First-principles data

Q: What does HSE give for near-interface H interstitial in the o-Hf0.5Zr0.5O2(100)/a-SiO2 stack (6.4 Å into the amorphous SiO2 from interface 1, bonded to 1 O at charge +1, bonded to 1 Si at charge -1) (remark: one site in one model; a metastable level; the H stays a proton, with its electrons on the stack's own atoms; this method missed its lab check; includes rebonding)?
A: The vertical transition level ε_v(0 → +1) above the orthorhombic Hf0.5Zr0.5O2 valence band maximum is 1.08 eV, the structural relaxation energy after vertical charging, q = 0 to q = +1 is 3.68 eV and the 1D configuration coordinate offset ΔQ, charge states +1/0 is 8.7 amu^½ Å.